formula, case, theory, remark, log10(rate on Ru(0001) / rate on hydroxylated Si₃N₄) at 150 °C, log10(rate on Ru(0001) / rate on hydroxylated Si₃N₄) at 250 °C
adsorbate-free Ru(0001) versus β-phase Si₃N₄(0001) with coverages of 6.0 OH nm⁻² and 6.0 NH nm⁻², "initial uptake of tricarbonyl(trimethylenemethane)ruthenium with no inhibitor, precursor at 10 Pa", transition-state theory on r2SCAN+rVV10 (no better than guessing on published processes), "this method missed its lab check on sticking probabilities; first steps on ideal surfaces, not a film's selectivity; the slab has a lower form; this approach missed its lab check on selectivity; uptake on Ru(0001) may be too high; uptake on hydroxylated Si3N4 may be too low", 14.7, 13.7